According to DFT-PBEsol, rhombohedral Ge3Os4Si (space group No. 146) has an E_form of 0.0 eV/atom.

At the DFT-HSE06 level, tetragonal Nb5RhTa4 (space group No. 123) (remark: doubtful: it includes the strain energy of another functional's geometry) shows an E_form of -0.1 eV/atom.

At the GAM level, SiGe2 (space group C2221) shows an E_form of 0.3 eV/atom.

At the DFT-r2SCAN level, Pt2Pd2Ni5 (space group C2/m) shows an E_form of 0.0 eV/atom.